DFT results

Calculations on gaseous WOCl4(NH2Me) with PBE0-D3(BJ) yield a coordination bond length W-O, central atom to ligand of 1.673 Å, a closest W-Cl separation between the central atom and its ligands of 2.298 Å, a longest tungsten-chlorine distance from centre to ligand of 2.309 Å, a coordination bond length W-N, central atom to ligand of 2.428 Å, an IAO atomic charge at the W center of 1.54 e and a q_Bader(W), central atom of 2.73 e.
Calculations on gaseous WO2(NMe2)2⁺ (doublet, cation of: bis(dimethylamido)dioxotungsten) with ωB97X-D3(BJ) yield a center-to-ligand W-O separation of 1.700 Å, a smallest tungsten–nitrogen internuclear separation (central atom to ligand) of 1.918 Å, a center-to-ligand d_max(W–N) of 2.074 Å, a N–W–N angle of 105 °, a smallest angle subtended at tungsten by its nitrogen and oxygen neighbours of 107 ° and a largest N–W–O bond angle of 112 °.
With PBE0-D3(BJ), we obtain for gaseous WOCl4(C2H4) a coordination bond length W-O, central atom to ligand of 1.661 Å, a coordination bond length W-Cl, central atom to ligand of 2.287 Å, a closest W-C separation between the central atom and its ligands of 3.240 Å, a longest tungsten-carbon distance from centre to ligand of 3.243 Å, an IAO atomic charge at the W center of 1.54 e and a q_Bader(W), central atom of 2.67 e.
Calculations on the gas-phase reaction WF6 + C6H5OH → W(OC6H5)F5 + HF (second reactant: a molecular model of a phenolic hydroxyl; surface modeled: an oxidised carbon mask, or a resist) with ωB97X-D3(BJ) yield a length of the newly formed W–O bond in the first product of 1.82 Å, a Mayer bond order of the first product's new tungsten–oxygen bond of 1.26, a Hirshfeld partial charge on the W atom of the first product of 0.94 e, a length of the newly formed H–F bond in the second product of 0.93 Å and a Mayer bond index for the H-F bond formed in the second product of 0.97.
With r2SCAN, we obtain for interstitial O paired with W substituting for Cu in Cu (copper) (#225) (108-site supercell) a W–O separation in the most stable configuration found of 1.90 Å.
Calculations on gaseous WO2Cl (name: chlorodioxotungsten) with ωB97X-D3(BJ) yield a center-to-ligand W-O separation of 1.696 Å, a tungsten–chlorine distance of 2.270 Å, a Cl–W–O valence angle of 120 ° and an O–W–O angle of 111 °.
With ωB97X-D3(BJ), we obtain for the transition state of the gas-phase oxygen transfer WOF4 + CO → WF4 + CO2 (singlet path) a r(W–O) for the bond being broken of 1.82 Å, a Mayer bond index of the breaking W···O bond of 1.42, a distance between the C and O atoms of the bond being made of 1.60 Å and a MBO(C···O) for the bond being formed of 0.51.
Calculations on gaseous WO(NH2)⁻ (triplet, anion of: amidooxotungsten) with ωB97X-D3(BJ) (remark: a ground state's spin is unsure) yield a tungsten–oxygen distance of 1.727 Å, a tungsten–nitrogen distance of 2.007 Å and a N–W–O valence angle of 143 °.
Calculations on gaseous WOCl4(NCMe) (NCMe: acetonitrile) with PBE0-D3(BJ) yield a coordination bond length W-O, central atom to ligand of 1.667 Å, a coordination bond length W-Cl, central atom to ligand of 2.304 Å, a coordination bond length W-N, central atom to ligand of 2.398 Å, an IAO atomic charge at the W center of 1.54 e and a q_Bader(W), central atom of 2.74 e.
With B3LYP-D4/C-PCM, we obtain for INT2 for W–O cleavage by H2SO4 in the WO3 cluster model WO2(OH)-OWO2OH in aqueous solution (3 further explicit waters, etchant at 1 mol/L, its parts already together, a path on which the metal first binds the new group; at this point: with the bond whole and a new group other than water on the metal) a W–O distance to the leaving group of 1.940 Å.
With ωB97X-D3(BJ), we obtain for gaseous W(O)H2⁺ (doublet, cation of: dihydridooxotungsten) a tungsten–oxygen distance of 1.631 Å, a center-to-ligand W-H separation of 1.676 Å, a H–W–H angle of 103 ° and a H–W–O valence angle of 97 °.
With ωB97X-D3(BJ), we obtain for gaseous W(O)Me (name: methyloxotungsten) a tungsten–oxygen distance of 1.688 Å, a tungsten–carbon distance of 2.136 Å and a C–W–O valence angle of 127 °.